{"compound": "TiV15O24", "space_group": "P1", "method": "r2SCAN+U", "average Bader volume of Ti [Å³]": 7.0, "average Bader volume of V [Å³]": 8.0, "average Bader volume of O [Å³]": 11.7}
{"compound": "Y4Mg2C", "space_group": "Cmmm", "method": "r²SCAN", "average Bader volume of Y [Å³]": 21.6, "average Bader volume of Mg [Å³]": 36.6, "average Bader volume of C [Å³]": 21.1}
{"compound": "BaCoRuAs2", "space_group": "I-4m2", "method": "r²SCAN", "average Bader volume of Ba [Å³]": 26.1, "average Bader volume of Co [Å³]": 13.2, "average Bader volume of Ru [Å³]": 18.1, "average Bader volume of As [Å³]": 22.6}
{"compound": "Mg3FePt12", "space_group": "P4/mmm", "method": "r²SCAN", "average Bader volume of Mg [Å³]": 4.9, "average Bader volume of Fe [Å³]": 9.4, "average Bader volume of Pt [Å³]": 18.0}
{"compound": "Na5Ti2S6", "space_group": "C2/c", "method": "r²SCAN", "average Bader volume of Na [Å³]": 10.4, "average Bader volume of Ti [Å³]": 10.7, "average Bader volume of S [Å³]": 40.2}
{"compound": "Zr4BTe4", "space_group": "C2/m", "method": "r²SCAN", "average Bader volume of Zr [Å³]": 15.2, "average Bader volume of B [Å³]": 19.1, "average Bader volume of Te [Å³]": 35.6}
{"compound": "La5Sn2N2", "space_group": "P4/mmm", "method": "r2SCAN+rVV10", "average Bader volume of La [Å³]": 24.2, "average Bader volume of Sn [Å³]": 47.2, "average Bader volume of N [Å³]": 17.8}
{"compound": "InAl4Se7", "space_group": "Pmn21", "method": "r2SCAN+rVV10", "average Bader volume of In [Å³]": 31.2, "average Bader volume of Al [Å³]": 6.2, "average Bader volume of Se [Å³]": 38.0}